DFT results

Crystal, Space group, System, Functional, Calculated band gap [eV]
monoclinic Fe2RuOsP8, "C2/m, no. 12", -1% [001] uniaxial strain, r2SCAN0, 2.28